Calculated properties

- V_O–2Cl complex near the interface of a-Al₂O₃ on a-InGaZnO₄, 0.6 angstroms inside the Al₂O₃ (amorphous) from interface 1: HISS (remark: one site in one model; a lower structure may be missing; not checked against measurements) passivation reaction energy referenced to Cl₂ molecules, with the Fermi level at mid-gap of amorphous InGaZnO₄ (negative = exothermic) 1.36 eV, passivation energy, 2 HCl in and H₂ out, exothermic < 0, Fermi level at amorphous InGaZnO₄ mid-gap 3.40 eV
- an O vacancy with added 2 Cl near the interface of amorphous SiO2 on amorphous InGaZnO4 (model 2), 0.5 Å into the amorphous InGaZnO4 from interface 1: HISS (remark: one site in one model; includes a wider rearrangement of the stack; a lower structure may be missing; not checked against measurements) passivation reaction energy referenced to Cl₂ molecules, with the Fermi level at mid-gap of amorphous InGaZnO₄ (negative = exothermic) -1.04 eV, passivation energy, 2 HCl in and H₂ out, exothermic < 0, Fermi level at amorphous InGaZnO₄ mid-gap 1.00 eV